With PET-MAD-S 1.6 (machine-learned potential), we obtain for RbLiH2Br4 (space group I222) an elastic Debye temperature θD of 153.4 K.